First-principles data

formula  symmetry  functional  result  experiment
SnTe₂Se₆  C2/m  r2SCAN+rVV10  electron mass within layers 0.21 m_e; electron density of states mass 0.26 m_e; effective density of conduction states at 300 K 3.3e+18 per cm³; distance to the next conduction band 0.83 eV; hole mass 0.69 m_e; hole mass within layers 0.54 m_e  -
NaB₃H₈  Pmmn  r2SCAN+rVV10  density 1.04 g/cm³  -
KHf(CO₃)(PO₄)  P2₁  r²SCAN  mean Bader charge (K) 0.91 e; mean Bader charge (Hf) 2.81 e; mean Bader charge (C) 2.31 e; mean Bader charge (P) 3.92 e; mean Bader charge (O) -1.42 e  -
BaLa5In4  P4/mmm  r²SCAN  electrons per atom (filled shells, In 5s) 1.2; band centre from the Fermi level (filled shells, In 5s) -5.35 eV; electrons per atom (filled shells, In 5p) 1.9; band centre from the Fermi level (filled shells, In 5p) -1.46 eV  -
K2NiF4-type Rb₂MgF₄  -  r²SCAN  elastic constant (C11) 90.4 GPa; elastic constant (C12) 32.2 GPa; elastic constant (C13) 25.2 GPa; elastic constant (C33) 80.4 GPa; elastic constant (C44) 13.3 GPa; elastic constant (C66) 39.4 GPa  -
Ru2FeSi  P4/mmm  r²SCAN  largest spin moment within a sphere 3.14 μB  Ru2FeSi (Heusler, L21/B2, Fm-3m): ordered moment = 3.7 μB (for Fe, 4.2 K)
InTi₅Te₈  C2/m  r2SCAN+rVV10  formation energy -0.79 eV/atom  -
K2AgSrCl5  Cmc21  HSE06  computed least direct gap 4.55 eV; computed band gap with spin-orbit coupling 4.49 eV  -